Calculated properties

ZnB₂O₄ (C2/c, #15) / GGA-PBEsol / formation energy -2.18 eV per atom
Sr4TeSe3 (R-3m) / GGA-PBEsol / formation energy -1.99 eV per atom
Ag2CoSiO4 (I-42m) / GGA-PBEsol / formation energy -1.16 eV per atom
MgGe2 (R-3m) / GGA-PBEsol / formation energy -0.07 eV per atom
AlCaSiN₃ (P2₁, #4) / r²SCAN / formation energy -1.53 eV per atom
ZnNiCoZr (F4̄3m, #216) / r²SCAN / formation energy -0.26 eV per atom
Hf₄N (Cmmm, #65) / DFT-LDA (remark: doubtful: it includes the strain energy of another functional's geometry) / formation energy -0.87 eV per atom
Cu₂Sr₃BaO₄Se₂ (I4mm, #107) / GGA-PBEsol / formation energy -1.87 eV per atom
Nb₂Ta₂Hf₄Si₃Ge (C2, #5) / PET-OMat-S (machine-learned potential) / formation energy -0.65 eV per atom
CaSr₂SbBr₃ (P4/mmm, #123) / r²SCAN / formation energy -2.07 eV per atom
BiScS₃ (P2₁/m, #11) / WC / formation energy -1.16 eV per atom
Mo₃Ta₂Ti (P4/mmm, #123) / r²SCAN / formation energy -0.13 eV per atom
VTaCaO₆ (Cm, #8) / DFT-LDA (remark: doubtful: it includes the strain energy of another functional's geometry) / formation energy -3.09 eV per atom
MgSrSF₂ (P4mm, #99) / GGA-PBEsol / formation energy -2.94 eV per atom
ZrHfB₄ (P6/mmm, #191) / TPSS (remark: doubtful: it includes the strain energy of another functional's geometry) / formation energy -1.07 eV per atom
Zn₃Ir₆Mo₂Cr (Cmmm, #65) / mBEEF / formation energy -0.23 eV per atom